C2CuZr4 in Cmcm / rev-vdW-DF2 / density of states within about 0.4 eV of the Fermi level 0.635 states/eV per atom
B2GeIr5Mg2 in P4/mbm, Ga on the B site, substitution level 1/8 / HSE06 / density of states within about 0.4 eV of the Fermi level 0.120 states/eV per atom
Br3ClFr3K in Amm2 / HSE06 / formation energy -1.9 eV/atom
K2Ni4SeTe3 in Amm2 / PBEsol (remark: doubtful: the cell and its end members may not have kept one structure) / energy of mixing from KNi2Te2 and KNi2Se2 in the I4/mmm structure 1.039 meV/atom
In2GaP2Sb in Cm, (010) surface, 8.4 Å film / HSE06 / surface energy 0.5 J/m2
PdPt3Te8 in C2/m, S on the Te site (site 1 of 3), substitution level 1/24 / PBEsol / density of states within about 0.4 eV of the Fermi level 0.404 states/eV per atom
FeGe2 in I4/mcm, Mn substituting for Fe, 1 in 8 / PBEsol+DMFT / largest lasting moment of a d shell in the paramagnet 1.611 μB / largest instantaneous moment of a d shell 2.409 μB
Ca2Ir2LaYZn2 in C2 / PBEsol / calculated band gap 0.0 eV
HgS4Zn3(11-20) surface in P3m1, t_film = 9.6 Å / r2SCAN+rVV10 / electron affinity 4.1 eV
Br2ClCs4H in P2/m, neutral vacancy on the H sublattice, 32-atom cell, chemical potentials of the pure elements / PBEsol / formation energy 0.6 eV
C4Sc2Ta3 in C2/m / PBEsol (remark: without LO-TO splitting) / highest zone-center phonon 708 cm-1
Mo8NbW3(010) surface in Cmmm, t_film = 4.7 Å / vdW-DF (remark: doubtful: it includes the strain energy of another functional's geometry) / surface energy 3.5 J/m2